Simulation summary

crystal & space group & method & formation energy [eV per atom] \\
\hline
RbBePuSe3 & P21/m & r2SCAN+rVV10 & -1.47 \\